Calculated properties

At the r2SCAN+rVV10 level, the band of the Hf-N stretch of N bonded to two C and Hf (mixed with the skeletal bend at N bonded to two C and Hf; the lower in wavenumber of 2 such; one mode per cell) at the reacting site before the step O-Hf(C5H5)(NMe2)2* → O-HfH(C5H5)(NMe2)* + MeN=CH2 (earlier: HfCp(NMe2)3 binds at O-H and loses NMe2 as HNMe2) on (101) surface of α-cristobalite SiO2 with 4.9 Q³ silanols/nm² (slab model with a cell area of 1.6 nm²) (remark: not checked against measurements) shows an absolute IR intensity A per cell (E-field perpendicular to the surface) of 0.3 km/mol.